Computed values

Q: What does WC give for rock-salt ZrC (space group Fm-3m, #225)?
A: The density of states within about 0.4 eV of the Fermi level is 0.162 states/eV per atom.

Task: estimate the DFT (LDA) result for Ti2CN (space group P4/mmm, #123).
Answer: density of states within about 0.4 eV of the Fermi level 0.302 states/eV per atom and energy of mixing from TiC and TiN in the Fm-3m structure -34.21 meV/atom